compound  space group  theory  remark  highest-frequency Γ mode without LO–TO splitting [1/cm]
ScPtPd$_{2}$  No. 123  HSE06  without LO-TO splitting  207
TiW$_{4}$  No. 87  HISS  without LO-TO splitting  306
Cu$_{3}$GeO$_{4}$  No. 121  SevenNet-0 (machine-learned potential)  without LO-TO splitting  625
ordered NaZnGe$_{0.5}$Sn$_{0.5}$  No. 187  PET-OMat-S (machine-learned potential)  without LO-TO splitting  202